Computed values

Compound & Space group & System & Theory & Remark & Result \\
\hline
Sc$_{2}$AgGa & Fm$\bar{3}$m & neutral C at an interstitial site (C$_{\mathrm{i}}$), 32-atom supercell, referenced to the pure elements & N12 & doubtful: it includes the strain energy of another functional's geometry & formation energy 0.6 eV \\
BiGaO3 & R-3 & (11-20) surface, 10.3 Å film & r²SCAN+D3(BJ)-ATM & - & ionization energy 6.2 eV \\
Ti2WSi2 & P4/mbm & - & vdW-DF-cx & - & computed band gap 0.0 eV \\
BeHgS$_{2}$ & R3m & substitutional Ga impurity at the Hg site (Ga$_{\mathrm{Hg}}$), sublattice concentration 1/13 & HSE06 & - & computed widest gap near the Fermi level 1.790 eV; computed gap between filled and empty levels 0.000 eV \\